Zn₄S₃Se (space group P3m1), (112̄0) face, 5.7 Å thin film by revPBE -> conduction band minimum below the vacuum level 3.25 eV